| formula | case | method | remark | minimum segregation energy over all sites, relative to a substitutional site in bulk Cu (negative if bound) [eV] |
|---|---|---|---|---|
| germanium impurity at the CSL Σ9 (221)[1-10] symmetric tilt boundary in fcc copper | solute concentration at the boundary of 1 atom/0.77 nm² | RPBE | the same calculation in r2SCAN missed its lab check | -0.19 |